{"formula": "clean (0001) surface of cobalt", "case": "Si atom (in SiH; bonded to H, and to 3 Co of the surface) of the adsorbed product of the step SiH3* → SiH2* + H* (earlier: SiH4 dissociates at its bond to H), θ = 1.19 nm⁻²", "xc": "r2SCAN on r2SCAN+rVV10 geometries", "remark": "the product may have lower forms", "Bader charge of Si (ground state) [e]": 1.31, "Bader charge of Si (with the core hole, counting its charge) [e]": 0.22, "adsorbate's gain of Bader electrons with the core hole (which overstates the charge transfer)": 1.75}
{"formula": "α-quartz SiO2(0001) with 9.7 geminal silanols per nm²", "case": "Si atom (bonded to 2 F, and to O of the surface) of intact adsorbed SiF2, coverage 0.70 per nm²", "xc": "r2SCAN on r2SCAN+rVV10 geometries", "Bader charge of Si (ground state) [e]": 1.73, "Bader charge of Si (with the core hole, counting its charge) [e]": 2.16, "adsorbate's gain of Bader electrons with the core hole (which overstates the charge transfer)": 0.26}